Simulation summary

Task: estimate the r2SCAN meta-GGA result for CaYAu₆ (C2/m, monoclinic).
Answer: formation enthalpy -0.6 eV per atom

Q: What does r²SCAN+rVV10 give for CuSc6Br10 (P-1)?
A: The average Cu Bader charge is -2.45 e, the average Sc Bader charge is 1.64 e and the average Br Bader charge is -0.74 e.

Q: What does r²SCAN+rVV10 shifted to the HSE06 gap give for OsOF5 (Pna21)?
A: The RI at 589 nm (along a) is 1.96, the refractive index for 589 nm light polarised parallel to the b-axis is 1.91 and the n (E ∥ c, λ = 589 nm) is 2.01.

Q: What does r²SCAN+U give for langasite-type Sr₃Fe₃TaSi₂O₁₄?
A: The modulus of rigidity (G) is 37.4 GPa, the elastic modulus is 99.7 GPa, the transverse contraction ratio is 0.33, the crystal density is 4.79 g/cm^3, the bulk modulus is 97.1 GPa and the A_U is 0.51.

Task: estimate the r2SCAN meta-GGA result for Ca4Ru2O9 (P21/c).
Answer: mean Bader atomic volume of calcium 11.4 Å³, mean Bader atomic volume of ruthenium 9.9 Å³ and mean Bader atomic volume of oxygen 13.1 Å³

Q: What does r2SCAN meta-GGA give for Mn₃Sn (Pmmn, orthorhombic)?
A: The Mn 3d projected DOS at the Fermi level (states/eV per Mn atom) is 0.78, the Sn 5s projected DOS at the Fermi level (states/eV per Sn atom) is 0.011 and the Sn 5p projected DOS at the Fermi level (states/eV per Sn atom) is 0.095.

Task: estimate the r²SCAN+U result for U₂CmO₆ (Cc, monoclinic).
Answer: mean Bader atomic volume of uranium 15.5 Å³, average QTAIM atomic volume of Cm 16.6 Å³ and mean Bader atomic volume of oxygen 12.5 Å³

Task: estimate the r2SCAN meta-GGA result for Ba₂Zn₃ (Immm, orthorhombic).
Answer: interband contribution to ε_2 at 0.5 eV 52, interband contribution to ε_2 at 0.75 eV 40, interband contribution to ε_2 at 1 eV 31, interband contribution to ε_2 at 1.25 eV 23, interband contribution to ε_2 at 1.5 eV 23 and interband contribution to ε_2 at 2 eV 12

Q: What does r2SCAN meta-GGA give for LaMo₂Ge₂C (P4/mmm, tetragonal)?
A: The Mo quadrupolar coupling constant C_Q (absolute value) is 8.37 MHz, the maximum molybdenum nuclear quadrupole resonance (NQR) frequency is 2.34 MHz, the electric field gradient V_zz at Ge is 5.98 ×10²¹ V/m², the asymmetry parameter η of the Ge EFG tensor is 0.00, the Ge quadrupolar coupling constant C_Q (absolute value) is 28.4 MHz and the maximum germanium nuclear quadrupole resonance (NQR) frequency is 4.73 MHz.

Task: estimate the r2SCAN meta-GGA result for Zr₆MoCo₅ (Cmmm, orthorhombic).
Answer: unscreened plasma frequency 3.80 eV, rms band velocity at the Fermi level 3.91 ×10⁵ m/s, ρ·λ 14.8 ×10⁻¹⁶ Ω m², lowest Drude plasma frequency 3.66 eV, highest plasma frequency ω_p in any direction 3.89 eV and ρλ product along the best axis 14.6 ×10⁻¹⁶ Ω m²

Q: What does r2SCAN meta-GGA give for MnRh₃ (Pm3̄m, cubic)?
A: The maximum spin moment within an atomic sphere is 3.72 μ_B.

Q: What does r2SCAN meta-GGA give for U₂Pt₂In (P4/mbm, tetragonal)?
A: The density of states at the Fermi energy including spin-orbit interaction is 1.09 per eV per atom.

Task: estimate the r²SCAN+U result for InGaVF6 (P312).
Answer: mean local plus induced spin moment per V atom 3 μ_B

Task: estimate the r2SCAN meta-GGA result for Y₄Au₉Al₁₃ (P6̄m2, hexagonal).
Answer: width of the hyperbolic frequency range 0.00 eV and absorptive part ε_2 of the interband dielectric function averaged from 800 to 2500 nm 46

Task: estimate the r²SCAN+U result for BiCoFeO₅ (Pbam, orthorhombic).
Answer: relative change in magnetic moment per unit volumetric strain, (dM/M)/(dV/V) 0.32 and bulk modulus 159 GPa

Q: What does r2SCAN meta-GGA give for CaAgGa (Imm2, orthorhombic)?
A: The unscreened plasma frequency is 3.98 eV, the rms band velocity at the Fermi level is 5.70 ×10⁵ m/s, the ρ·λ is 20.2 ×10⁻¹⁶ Ω m², the lowest Drude plasma frequency is 2.88 eV, the highest plasma frequency ω_p in any direction is 4.89 eV and the ρλ product along the best axis is 15.1 ×10⁻¹⁶ Ω m².